Task: estimate the DFT (r2SCAN) result for zinc silicon nitride (ZnSiN2) [R3m] (5 GPa).
Answer: a-axis length 3.027 Å, lattice parameter c 15.41 Å, density ρ 4.947 g/cm^3, average nearest-neighbor distance 1.763 Å and min. NN distance for Zn 1.921 Å